Computed values

the study of a defect (r2SCAN+rVV10, against HSE06's band edges, with one trapped carrier's self-interaction removed) run on orthorhombic GeI₂ (Fddd), I-site Te (TeI) finished: defect formation energy at mid-gap under the most favorable growth conditions = -0.25 eV
r2SCAN+rVV10 run on tetragonal Ca₄SiTe₂ (I4̄2d) finished: density = 3.66 g/cm3, E_compound − E_competing phases = 53 meV/atom, cohesion energy = 3.95 eV/atom
HSE06 run on tetragonal Cd₂TeS (P4̄m2) finished: ΔEf = -0.64 eV/atom
HSE06 run on μ-YBO₃ (C2/c) finished: calculated bandgap energy = 6.88 eV
r2SCAN run on rhombohedral Zr₃Ir₄ intermetallic (R3̄), (415̄0) facet finished: surface energy γ = 2.01 J/m2
r2SCAN run on Hf3MnBe5 (P-62m) finished: shear modulus μ = 74 GPa, elastic modulus (E) = 185 GPa
r2SCAN run on trigonal barium strontium arsenide BaSr₂As₂ (P3̄m1) finished: ΔEf = -1.35 eV/atom
r2SCAN run on tetragonal lead zirconium oxide Pb₂ZrO₆ (P4₂/mnm) finished: volume per atom = 13.7 Å^3/atom
r2SCAN+rVV10 run on Ac3AgS2 (Cmcm), (010) surface finished: vacuum work function = 1.75 eV
r2SCAN run on triclinic Nb₄Ga₁₉ZnPO₄₀ (P1) finished: volume per atom = 11.2 Å^3/atom
r2SCAN run on (101̄1) rhombohedral calcium tungsten oxide CaW₆O₁₂ surface (R3̄) finished: surface energy γ = 0.63 J/m2
r2SCAN run on rhombohedral strontium mercury oxide SrHgO₂ (R3̄m) finished: net spin moment = 0.00 μB per atom
r2SCAN run on CoTi2Ta3O12 (Cmm2) finished: ΔEf = -2.96 eV/atom
HSE06 run on monoclinic lithium gadolinium molybdenum oxide LiGdMo₂O₈ (P2/c) finished: calculated minimum direct band gap = 4.42 eV, calculated fundamental gap including spin–orbit effects = 4.41 eV
r2SCAN+rVV10 run on monoclinic BiLiNaSbSe₄ (P2/m) finished: calculated bandgap energy = 1.12 eV
r2SCAN run on orthorhombic CoPt₃ intermetallic (Cmmm) finished: bulk elastic modulus = 254 GPa
r2SCAN+rVV10 run on (112̄0) rhombohedral cadmium zinc telluride Cd₄ZnTe₅ surface (R3m) finished: electron affinity χ from a semilocal functional = 4.13 eV, E_vac − E_VBM (semilocal DFT) = 5.38 eV
r2SCAN run on monoclinic beryllium zinc phosphide BeZnP₄ (P2₁/c) finished: bulk elastic modulus = 82 GPa
r2SCAN+rVV10 run on monoclinic lanthanum silver telluride LaAgTe₂ (P2₁/c) finished: ΔEf = -1.23 eV/atom
the study of a defect in HSE06 (with r2SCAN's lattice and size correction) run on triclinic lanthanum bismuth oxide La₄Bi₂O₉ (P1), O-site F (FO) finished: EA − E_VBM of the defect (HSE06) = 2.52 eV, HSE06 trap depth of the deepest defect level, relative to the nearest band edge = 1.12 eV, impurity donor depth below the bottom of the conduction band with the HSE06 hybrid functional = 1.12 eV
GW (G₀W₀@r2SCAN) run on O-form P₂O₅ finished: calculated bandgap energy = 9.77 eV; vs experimental value: P2O5 (amorphous): optical gap 8.6 eV (UV absorption edge)
r2SCAN run on (112̄2) hexagonal scandium rhodium telluride ScRhTe surface (P6₃mc) (remark: may be polar) finished: surface energy γ = 1.13 J/m2
r2SCAN run on (001) monoclinic lanthanum iridium oxide La₃IrO₆ surface (P2₁/c) (remark: may be polar) finished: surface energy γ = 1.04 J/m2
r2SCAN+rVV10 run on orthorhombic NaSb₂Te₂ (Immm) finished: shear modulus μ = 21 GPa, elastic modulus (E) = 54 GPa
r2SCAN+U run on cubic nickel indium oxide Ni₂In₂O₇ (Fd3̄m) finished: net spin moment = 0.00 μB per atom
HSE06 run on trigonal Zn₃Mg₂Sb₄O₁₅ (P3c1) finished: calculated minimum direct band gap = 2.55 eV, calculated fundamental gap including spin–orbit effects = 2.55 eV
r2SCAN run on Mg2S2Cl3 (C2) finished: density = 2.02 g/cm3, E_compound − E_competing phases = 85 meV/atom, cohesion energy = 3.43 eV/atom
r2SCAN run on cubic magnesium rhodium copper arsenide Mg₄Rh₆CuAs₆ (Im3̄m) finished: density = 7.57 g/cm3, E_compound − E_competing phases = 47 meV/atom, cohesion energy = 4.18 eV/atom, electronic DOS g(EF) = 0.34 per eV per atom
the study of adsorption in HSE06+D4 (starting from r2SCAN's structures) run on CuZnGeO4 (P21/c), (010) surface finished: OH adsorption energy (HSE06+D4) = 1.45 eV
r2SCAN run on NbNF (P4/mmm) finished: volume per atom = 12.1 Å^3/atom
r2SCAN+U run on triclinic GeW₉O₃₀ (P1̄) finished: volume per atom = 13.3 Å^3/atom
r2SCAN run on tetragonal SbB₄As₃O₁₆ (P4̄) finished: volume per atom = 11.8 Å^3/atom